Computed values

1. polar Pca2₁ Hf0.25Zr0.75O2 containing Ba on 6.25% of cation sites together with compensating O-site vacancies on 3.12% of O sites, zero stress, one Zr23Hf7Ba2O62 SQS supercell, coherent switching path through the t-phase: r²SCAN+rVV10 (remark: not checked against measurements; the tetragonal structure is distorted; the reversed state isn't stable) barrier height to the tetragonal (t) phase 40.7 meV per formula unit